Calculations on NbV3C2N2 (Pmm2) with r2SCAN meta-GGA yield a computed band gap Eg of 0.00 eV.